Calculated properties

Zn5STe4 in R3m, No. 160, Sb-for-Zn substitution (Sb_Zn) (site 2 of 5), substitution level 1/20 / r²SCAN / substitution energy E_sub: 2.22 eV
monoclinic hafnium(IV) oxide in P21/c, No. 14, (001)-oriented surface, film thickness 10.3 Å / HSEsol / CBM depth below vacuum: 3.00 eV [measured: HfO2 (phase not stated): electron affinity 2.7 eV]
Ti2CN in Pmmn, No. 59, (010)-oriented surface, film thickness 8.5 Å / GGA-PBE (remark: doubtful: it includes the strain energy of another functional's geometry) / surface energy per unit area: 1.31 J/m^2
CdZnS2 in R3m, (11-20) surface, 6.0 Å film / HSE03 / calculated band-gap energy: 2.83 eV
TiTaGe2Si2 in F222, No. 22, (110)-oriented surface, film thickness 4.2 Å / PET-MAD-S 1.6 (machine-learned potential) / surface energy per unit area: 1.31 J/m^2
D019 MoCo3, (10-10)-oriented surface, film thickness 4.4 Å / EAM (force field) / surface energy per unit area: 1.92 J/m^2
WFeCo2Sb2 in Pmma, No. 51 / GGA-PBEsol / unit-cell edge length a: 5.299 angstrom / cell parameter along the b axis: 4.317 angstrom / c: 7.524 angstrom
manganese monoselenide in C2/m, No. 12, Cl-for-Se substitution (Cl_Se), +2% biaxial strain in the (11-20) plane, 1/18 doping / GGA-PBEsol / unit-cell edge length a: 6.596 angstrom / cell parameter along the b axis: 3.677 angstrom / c: 3.813 angstrom / mean dopant–neighbour distance over the 6 closest atoms: 2.826 angstrom / change in cell volume per atom: -0.462 %
HfSSe, nanosheet / LDA (remark: doubtful) / ionization potential: 6.73 eV
La4Se3S in Pm-3m, No. 221, I-for-S substitution (I_S), substitution level 1/4 / r²SCAN / electronic density of states near the Fermi level (within about 0.4 eV): 0.594 states/eV per atom
zirconium(IV) oxide in Ccce, No. 68, Hf-for-Zr substitution (Hf_Zr), +1.5% biaxial strain in the (110) plane, 1/8 doping / GGA-PBE / unit-cell edge length a: 5.084 angstrom / cell parameter along the b axis: 5.200 angstrom / c: 5.359 angstrom / mean dopant–neighbour distance over the 4 closest atoms: 2.070 angstrom / change in cell volume per atom: -0.088 %
TaGeSi in P3212, (0001) surface, 6.7 Å film / GGA-PBEsol / surface energy per unit area: 2.29 J/m^2